Simulation summary

r²SCAN+rVV10 predicts that the (001) surface of W2MoSi6 [C222] (6.6 Å film) has a workfunction of 4.2 eV.